[RPBE//r²SCAN+rVV10] initially bare amorphous InGaZnO4 surface at an adsorbed HBr coverage of 6.0 nm⁻², removal of one surface atom as GaBr3(g), 1.16 nm² cell (remark: not checked against measurements; a rebuilt layer, which a real surface needn't reach; an upper bound; one patch of a glass that a learned potential made): removal energy (at the easiest site found, with any ligands taken from the surface) = 1.48 eV
[RPBE//r²SCAN+rVV10] Si(100) 2×1 with both atoms of every dimer bearing one Cl, and F in place of 6.8 Cl per nm², removal of one surface atom as SiF2(g), 1.18 nm² cell (remark: not checked against measurements; an upper bound): removal energy (at the easiest site found, with any ligands taken from the surface) = 3.71 eV
[HSE06//r²SCAN+rVV10] initially unpassivated, dimerized germanium (100) in the buckled p(2×2) structure, after adsorbing 15.6 fluorine atoms per nm², removal of one surface atom as GeF4(g), 1.28 nm² cell (remark: not checked against measurements; a rebuilt layer, which a real surface needn't reach; an upper bound): removal energy (at the easiest site found, with any ligands taken from the surface) = 0.82 eV
[r²SCAN+rVV10] rearranged, initially bare m-HfO2(001) slab with O replaced at an areal density of 8.5 nm⁻² by 2 F per O, removal of one surface atom as HfF4(g), 1.05 nm² cell (remark: not checked against measurements; a rebuilt layer, which a real surface needn't reach; an upper bound): removal energy (at the easiest site found, with any ligands taken from the surface) = 3.74 eV
[RPBE//r²SCAN+rVV10] N-covered Mo(110) at a coverage of 10.7 N atoms/nm², starting from the clean surface, removal of one surface atom as Mo(g), 0.84 nm² cell (remark: not checked against measurements; a rebuilt layer, which a real surface needn't reach; an upper bound): removal energy (at the easiest site found, with any ligands taken from the surface) = 5.63 eV
[r²SCAN+rVV10] Si0.5Ge0.5(100)-(2×1) with one H per dimer atom, after F substitution of 6.5 H per nm², removal of one surface atom as GeF4(g), 1.23 nm² cell (remark: not checked against measurements; a rebuilt layer, which a real surface needn't reach; an upper bound; one random arrangement of the alloy): removal energy (at the easiest site found, with any ligands taken from the surface) = 5.95 eV
[rev-vdW-DF2//r²SCAN+rVV10] Cl-covered Cu(111) at a coverage of 18.2 Cl atoms/nm², starting from the clean surface, removal of one surface atom as CuCl2(g), 0.66 nm² cell (remark: not checked against measurements; a rebuilt layer, which a real surface needn't reach; an upper bound; r2SCAN+rVV10's magnetism here may be an artefact): removal energy (at the easiest site found, with any ligands taken from the surface) = 1.87 eV
[r²SCAN+rVV10] initially bare TiN(100) after substitution of 1.4 N per nm², each by 3 F, removal of one surface atom as TiF(g), 0.71 nm² cell (remark: not checked against measurements; an upper bound): removal energy (at the easiest site found, with any ligands taken from the surface) = 6.72 eV